Computed values

C4 Hf3 N1 Zr2 (#166), V<sub>Hf</sub><sup>×</sup> defect (site 1 of 2), 30 atoms per supercell, pure elements as reference by rev-vdW-DF2 (remark: doubtful: it includes the strain energy of another functional's geometry) => formation energy 9.5 eV
Hf5NbN6 (P-6m2), neutral H interstitial, 48-atom cell by HSEsol => density of states within about 0.4 eV of the Fermi level 0.183 states/eV per atom
Ga8TeSe6S (P3m1), neutral Ga vacancy (site 6 of 8), 48-atom cell, from the pure elements by PET-OMAD-S+D3(BJ) (machine-learned potential) => formation energy 1.2 eV
(101)-oriented Ge4 Si1 surface (#141), 11.8-Å-thick slab passivated with hydrogen by MACE-MPA-0 (machine-learned potential) => surface energy relative to the bulk and H2 molecules 0.269 J/m²
Ge1 Mg1 Na4 Se6 Si1 (#1) by SevenNet-l3i5 (machine-learned potential) => transverse speed of sound in a polycrystal 1.989 km/s, elastic Debye temperature 226.2 K
Ir1 Ta1 (#141), Ti<sub>Ta</sub> defect, 1 of 18 replaced by vdW-DF-cx => density of states within about 0.4 eV of the Fermi level 0.599 states/eV per atom
S2 Se2 Sn1 W1, 2D slab by rev-vdW-DF2 => density of states within about 0.4 eV of the Fermi level 0.377 states/eV per atom
Ag2ZnCl4 (I-4) by PET-OMat-S (machine-learned potential) => elastic constant C44 4.25 GPa, Poisson's ratio (Hill average) 0.333
(110)-oriented Rh1 Sn4 surface (#68), 11.1 Å slab by DFT-PBEsol => work function 4.2 eV
S1 Se2 Te2 Zn5 (#8), Te<sub>i</sub><sup>×</sup> defect, 30 atoms per supercell by DFT-r2SCAN => calculated widest gap near the Fermi level 1.597 eV, calculated gap between filled and empty levels 1.597 eV
Pt2 S2 Se1 Te1 (#8) by N12 => density of states within about 0.4 eV of the Fermi level 0.223 states/eV per atom
As1 Cu3 K1 P1 Rb2 (#160) by HSE12 => calculated band gap 2.3 eV
As1 In2 P1 (#123) by WC => density of states within about 0.2 eV of the Fermi level 0.533 states/eV per atom, mean Fermi velocity 6.949 10⁵ m/s
(11-20)-oriented lithium sulfide surface (#194), 9.7 Å slab by LAK => electron affinity 1.7 eV
Co2 Ni1 Si3 (#164) by r2SCAN+rVV10 => calculated band gap 0.0 eV
Cu6 Ga5 Hf3 (#12), V<sub>Hf</sub><sup>×</sup> defect (17-fold site), 28 atoms per supercell by mBEEF => density of states within about 0.4 eV of the Fermi level 0.437 states/eV per atom